Formula  Symmetry  System  Method  Remark  Conduction band minimum below the vacuum level [eV]
GaAlB2P4  Cm  (010) surface, 3.5 Å film  BEEF-vdW  -  4.32
MgSSe2Zn2  I-4m2, #119  (100) slab, slab thickness = 4.0 Å  GGA-PBEsol  -  3.43
AlMg2NaS4  I-42m, #121  (100) slab, slab thickness = 12.0 Å  HSE  -  3.56
In2GaAsSb2  I-4m2  (100) surface, 4.4 Å film  r²SCAN  -  3.88
chalcopyrite AgInSe2  I-42d  (110) surface, 4.3 Å film  WC  -  4.08
NiSe2  -  2D sheet  r²SCAN  -  4.94
CaPb2Te3  Immm, #71  (010) slab, slab thickness = 16.0 Å  HSE12  -  3.15
AlAuBr3Cl  -  S dopant on a Br site (site 2 of 3) in a sheet, substituted fraction x = 1/18  HSE  doubtful  5.83
ZnSiO3  R3m  (11-20) surface, 7.8 Å film  GGA-PBEsol  -  4.33
IO6PtRb  P312, #149  (11-20) slab, slab thickness = 10.4 Å  vdW-DF2  -  5.17
HOSY  P2_1/m, #11  (010) slab, slab thickness = 3.9 Å  r²SCAN  -  1.84
CsYHgSe3  Cmcm  (110) surface, 8.1 Å film  GGA-PBEsol  -  3.07
Ba2CdP2  Cmc21  (110) surface, 12.9 Å film  BLYP  -  0.83
Na2Li2CaBi2  R-3m  (11-20) surface, 9.9 Å film  GGA-PBEsol  -  3.11
ordered AlAs0.25Sb0.75  P3m1, #156  (11-20) slab, slab thickness = 6.4 Å  EV93  -  4.07
Al2SrTe4  -  film, in (100) orientation,, slab thickness of about 12 Å, indexed in the ordered cell, Te atoms nearest the surface replaced with Se  WC  -  3.26
LiO  Pnma, #62  (010) slab, slab thickness = 9.8 Å  HSE  -  1.92
CaGeMg  Pnma, #62  (001) slab, slab thickness = 16.6 Å  HSEsol+SOC  -  2.27
CsFS2Th  P2_1/m, #11  (010) slab, slab thickness = 10.4 Å  r²SCAN  -  2.14
Bi2Sb2Se3Te3  -  2D sheet  LAK  -  4.62
Al2GaPSb2  Imm2, #44  (100) slab, slab thickness = 10.5 Å  MS1  -  4.21
GeK2MgS4  I-42m, #121  (100) slab, slab thickness = 7.6 Å  WC  -  3.33
BiLuO3  R3c, #161  (11-20) slab, slab thickness = 8.8 Å  r²SCAN  -  3.23
Pt2S2Se4Zr  Cm, #8  2D sheet, 2 monolayers  TASK  doubtful  4.70
LiZrRhPb  F-43m  (110) surface, 9.2 Å film  rMS-RPBEl  -  2.87
Sn2SrTe3  Pmc2_1, #26  (110) slab, slab thickness = 8.0 Å  r²SCAN+rVV10  -  3.44
InSb5Te9  Cm  sheet, 2 layers  r²SCAN+D4  doubtful  4.64
BiPSc2  P6_3/mmc, #194  (11-20) slab, slab thickness = 3.8 Å  GGA-PBEsol  -  4.59
Sr2ZnPAs  P21/m  (100) surface, 7.0 Å film  HISS  -  2.34
As3Ga3InP  P1, #1  (010) slab, slab thickness = 4.0 Å  GGA-PBEsol  -  3.69
AcBrFI  R3m, #160  2D sheet, 3 monolayers  TASK  doubtful  1.78
CdSSe2Zn2  I-4m2, #119  (100) slab, slab thickness = 8.0 Å  HSE  -  3.68